Simulation summary

Compound & System & Theory & Remark & Result \\
\hline
a free-standing (101) film of 6 cation layers cut from tetragonal (P42/nmc) Hf0.5Zr0.5O2 & indexed on a 3.6 × 3.6 × 5.2 Å cell, Hf and Zr in alternate planes, with 2 H2O taken up on each face, doped with 1 Si for Hf per 45 Å² cell, dopants in the middle layers & r²SCAN on r²SCAN+rVV10 geometries & not checked against measurements & reaction energy for Si doping from alpha-cristobalite, expelling monoclinic-phase HfO$_{2}$ 0.985 eV per Si \\
freestanding ($\bar{1}$11)-oriented monoclinic ZrO$_{2}$ (P21/c) thin film with a thickness of 6 cation layers & with 2 H2O taken up on each face, doped with 1 Si for Zr per 44 Å² cell, dopants in the outermost cation layer & r²SCAN+rVV10 & not checked against measurements; includes a lasting rearrangement of the host & reaction energy for Si doping from alpha-cristobalite, expelling monoclinic-phase ZrO$_{2}$ 0.728 eV per Si \\